Simulation summary

With HSEsol, we obtain for Rb2CuInBr6 (#225) a calculated band gap of 0.56 eV. With r2SCAN meta-GGA, we obtain for CuNb3S6 (P3m1) a formation energy of -1.13 eV per atom.